DFT results

* AgK2SbO4 [I-4, No. 82], (001)-plane biaxial strain: +2%, cell clamped out of plane: DD-r2SCANH computed direct band gap 3.974 eV
* Mg4Sc3Ag [Im-3m]: SevenNet-l3i5 (machine-learned potential) (remark: doubtful: the cell and its end members may not have kept one structure) alloy formation enthalpy from the Pm-3m parent compounds MgSc and MgAg 71.24 meV per atom
* CdZr3Rh2 [Fmmm, No. 69]: mBEEF density of states within about 0.2 eV of the Fermi energy 0.834 states/eV per atom
* Ni2CaSiAs [I4mm, No. 107]: DFT-PBEsol atomic volume 15.3 Å^3/atom